When Bi on Mg's site in rutile MgF2 (space group P42/mnm) (with the pure elements as reservoirs) is calculated with DFT-HSE06 (remark: not checked against measurements), the formation energy with Fermi level at valence band top (charge -1) is 16.28 eV, the formation energy with Fermi level at valence band top (charge -2) is 24.97 eV and the formation energy with Fermi level at valence band top (charge -3) is 34.04 eV. We ran r2SCAN+rVV10 with HSE06 band edges on a Re_Mg center in Mg3CdTe4 (space group P-43m) (an ordered alloy, in the growth that favours it most, with chemical potentials relative to the elements of 0 eV for Re and -1.81 eV for Mg) (remark: the defect may not keep this charge in a larger cell; an unsure finite-size correction; not checked against measurements) and found that its formation energy with Fermi level at valence band top (charge +4) is 2.72 eV. When interstitial P in zinc-blende ZnS (space group F-43m) (in the growth that favours it most, with chemical potentials relative to the elements of 0 eV for P) is calculated with r2SCAN with HSE06 band edges (remark: a lower state may be missing; not checked against measurements), the formation energy with Fermi level at valence band top (charge +2) is 1.85 eV, the formation energy with Fermi level at valence band top (charge +1) is 2.46 eV, the formation energy with Fermi level at valence band top (charge 0) is 3.85 eV, the formation energy with Fermi level at valence band top (charge -1) is 5.96 eV, the formation energy with Fermi level at valence band top (charge -2) is 10.03 eV and the formation energy with Fermi level in mid gap is 3.85 eV. When a Bi dopant on an Al site in Al₄Sb₃As (space group No. 215) (ordered alloy, under the most favorable growth conditions for the defect, Δμ_Bi = 0 eV and Δμ_Al = -0.45 eV relative to the elemental phases) is calculated with r2SCAN+rVV10 with HSE06 band edges (remark: the defect may not keep this charge in a larger cell; not checked against measurements), the formation energy with Fermi level at valence band top (charge -1) is 3.20 eV. We ran r2SCAN+rVV10 with HSE06 band edges on Cd on Al's site in In3AlAs4 (space group P-43m) (an ordered alloy, in the growth that favours it most, with chemical potentials relative to the elements of -0.17 eV for Cd and -1.1 eV for Al) (remark: not checked against measurements) and found that its formation energy with Fermi level at valence band top (charge -1) is 0.86 eV and its formation energy with Fermi level in mid gap is 0.34 eV. When a Mo_i center in Zn4SeS3 (space group P-43m) (an ordered alloy, in the growth that favours it most, with chemical potentials relative to the elements of 0 eV for Mo) is calculated with r2SCAN with HSE06 band edges (remark: a lower state may be missing; the defect may not keep this charge in a larger cell; not checked against measurements), the formation energy with Fermi level at valence band top (charge -2) is 11.45 eV. We ran r2SCAN+rVV10 with HSE06 band edges on an Ag_i center in B3 AlSb (in the growth that favours it most, with chemical potentials relative to the elements of 0 eV for Ag) (remark: a lower state may be missing; the guest may have taken a host atom's site; not checked against measurements) and found that its formation energy with Fermi level at valence band top (charge -1) is 3.30 eV. When Ba on In's site in InAl3As4 (space group P-43m) (an ordered alloy, in the growth that favours it most, with chemical potentials relative to the elements of -2.64 eV for Ba and -0.63 eV for In) is calculated with r2SCAN with HSE06 band edges (remark: the defect may not keep this charge in a larger cell; not checked against measurements), the formation energy with Fermi level at valence band top (charge +3) is 3.73 eV.